Calculated properties

(10-14) facet of MnCl2, reaction Mn* + 2 Cl* + PF3(g) → Mn vacancy + MnCl2(PF3)(g) at a top Mn atom (originally bonded to 5 Cl), 1.58 nm² cell by r2SCAN+rVV10 (remark: not checked against measurements) → overall reaction energy per removed atom 2.45 eV
alpha-aluminum(III) oxide, germanium-zirconium pair (Ge_Al–Zr_Al), charge +1, spin 1/2, about C3 symmetry, nucleus: Al with 6 O at 1.82 to 2.03 Å, 3.76 Å from the atom with the most spin, mean of 3 alike by PBEsol on HSE06 geometries (remark: this charge is never the stable one) → e²qQ/h of ²⁷Al 3.58 MHz, net spin within the atom's Voronoi cell 0.003 electrons
amorphous In-Ga-Zn-O (In:Ga:Zn = 2:3:1), H atom (of a hydroxyl; nearest O at 0.983 and 1.67 Å; its O has Ga at 1.90 Å (which has 5 O), In at 2.09 Å (6 O)) at interstitial H (charge +1; as a hydroxyl; nearest metals Ga at 2.5 Å, Ga at 2.6 Å, Ga at 2.6 Å, Zn at 2.7 Å and In at 2.8 Å) by HSE06 on r2SCAN geometries (remark: such values missed their lab check, which had only other elements; a learned potential made the glass) → quadrupolar coupling C_Q(²H) 0.225 MHz, EFG tensor asymmetry 0.09
amorphous In-Ga oxide (In:Ga = 1:2), O atom (neighbours Ga at 1.84 Å (which has 4 O), Ga at 1.91 Å (5 O), Ga at 1.93 Å (3 O); 2.57 Å from the defect) at an O vacancy with one H 2.4 Å away (charge 0; as H on metal; the missing O was bonded to 2 In and 1 Ga; the metals nearest to the vacant site are Ga at 1.7 Å, In at 2.0 Å, In at 2.6 Å, In at 3.1 Å and Ga at 3.5 Å) by HSE06 on r2SCAN geometries (remark: not checked against measurements; a learned potential made the glass; this form is never the stable one in HSE06) → Fermi contact coupling A_iso of ¹⁷O -59.7 MHz, smallest-magnitude principal value of the ¹⁷O hyperfine tensor -49.9 MHz, principal ¹⁷O HFCC (middle in magnitude) -50.1 MHz, oxygen-17 principal hyperfine parameter A of largest magnitude -79.1 MHz
In diffusion along the (11-21)[1-100] symmetric tilt grain boundary in hcp Ru by RPBE (remark: the same calculation in r2SCAN missed its lab check) → segregation energy from the Ru lattice interior, most stable bulk site as reference (negative = stable segregation) -0.51 eV
a bilayer of ZrSSe (S-Zr-Se from the bottom) on SnS2 in AbC AcB stacking, sites lettered from the bottom, anions in capitals, strained to a common lattice by rev-vdW-DF2 with spin-orbit coupling (remark: not checked against measurements) → vacuum-aligned VBM at Γ (upper-side vacuum) -5.850 eV, layer 1 character of the valence-band maximum (bottom layer = 1) 0.00 %, layer 2 character of the valence-band maximum (bottom layer = 1) 100 %, E_CBM at M w.r.t. the vacuum above the top surface -5.551 eV, fraction of the CBM state localized on layer 1 from the bottom 53 %, fraction of the CBM state localized on layer 2 from the bottom 47 %
SiCl2* dissociation into SiCl* and Cl* on Si-terminated Mo3Si(110) with 11.8 preadsorbed O atoms per nm², 1.35 nm² cell by optB88-vdW//rev-vdW-DF2 (remark: the same calculation in rev-vdW-DF2 missed its lab check on clean surfaces' barriers; the surface itself rearranges; the layer rearranges into a higher form than its reference, and a lower one may exist; the layer has a lower arrangement that the search missed; the saddle has no imaginary mode on a rigid slab) → E_TS − E_IS, with the adsorbed reactant as initial state 0.46 eV
HfZrO4 (P21), Rh on Zr's site, an ordered alloy, with the pure elements as reservoirs by HSE06 (remark: a hybrid suits this metal reservoir poorly; not checked against measurements) → defect formation enthalpy with the Fermi energy at midgap 8.83 eV, lowest-formation-energy charge state at midgap -1 e, defect formation energy at the valence band maximum (q = +2) 8.23 eV, defect formation energy at the valence band maximum (q = +1) 8.67 eV, defect formation energy at the valence band maximum (q = 0) 9.79 eV, defect formation energy at the valence band maximum (q = -1) 11.69 eV
copper dialuminide (I4/mcm, tetragonal), osmium substituting for aluminum (Os_Al), rich limits set by the pure elements or spontaneous vacancies, ignoring other compounds by r²SCAN (remark: not checked against measurements) → Os impurity formation energy in the Cu-rich limit, referenced to bulk Os 0.31 eV, Os impurity formation energy in the Al-rich limit, referenced to bulk Os 0.55 eV
layered hexagonal (held flat) AlN with O on 6.25% of the anion sites and compensating vacancies on 2.08% of the cation sites, clamped to the wurtzite phase's (0001) plane at -2% biaxial strain, Al47N45O3 cell by HSE06 on r2SCAN+rVV10 geometries (remark: not checked against measurements) → VBM relative to the wurtzite film's VBM (anion-aligned) 0.56 eV, conduction band minimum relative to that of the wurtzite film, aligned at the anions 0.75 eV
Ge4Se3S (P-1, triclinic), indium substituting for germanium (In_Ge), an ordered alloy, on the 2i site with 1 S + 2 Se neighbours at a mean 2.53 Å, with the pure elements as reservoirs by r2SCAN+rVV10 with HSE06 band edges (remark: not checked against measurements) → defect formation enthalpy with the Fermi energy at midgap -0.46 eV, lowest-formation-energy charge state at midgap -1 e
Nb-doped ZnO (P63mc, 1.39% of Zn sites substituted, 5.9×10²⁰ cm⁻³), periodic array of neutral dopants, at the undoped r2SCAN lattice, site symmetry m, no spin-orbit coupling by r²SCAN (remark: the same calculation in HSE06 missed its lab check; another form is close in energy, and other methods may prefer it) → theoretical Δ(E_C − E_V) of the pristine host with the same density n of jellium-compensated electrons -0.025 eV, absorption-edge upshift ΔE (undoped host + jellium, same electron concentration n) 1.335 eV, optical effective mass of the undoped host with the same number of electrons added in a jellium background 0.469 m_0, unscreened plasma energy E_p of the undoped host with an equal conduction-electron density on a uniform positive background 1.86 eV